Simulation summary

Q: What does PET-MAD-S 1.6 (machine-learned potential) give for Te3MoO12 (space group P4/mmm)?
A: The minimum optical phonon frequency ω_min at the Γ point (imaginary modes negative) is -203.7 cm-1.

Q: What does LDA give for Pd3Pt3La2 (space group P-4m2) (+2% biaxial strain in the (100) plane, other dimensions held)?
A: The strain energy is 14.72 meV per atom and the mean in-plane stress σ_∥ (positive = tensile) is 6.319 GPa.